BaFeSi3 (space group I4mm, No. 107)
functional: DFT (PBEsol)
bulk elastic modulus: 96 GPa

Ta5VCrGa (space group Pmm2, No. 25)
functional: MACE-MPA-0 (machine-learned potential)
bulk elastic modulus: 149 GPa

Sc4Ge3 (space group I-43d)
functional: HISS
bulk elastic modulus: 92 GPa

Ta6W5Mo (space group Immm, No. 71)
functional: EAM (force field)
bulk elastic modulus: 238 GPa

PtPd3As (space group C2/m, No. 12)
functional: PET-MAD-S 1.6 (machine-learned potential)
bulk elastic modulus: 157 GPa

Ru4IrNi2 (space group P3m1, No. 156)
functional: DFT (PBEsol)
bulk elastic modulus: 314 GPa

TaNbCrFe (space group P4mm, No. 99)
functional: PET-OMat-S (machine-learned potential)
bulk elastic modulus: 199 GPa

CsRbHCl (space group R3m, No. 160)
functional: PBEsol+D3(BJ)
bulk elastic modulus: 14 GPa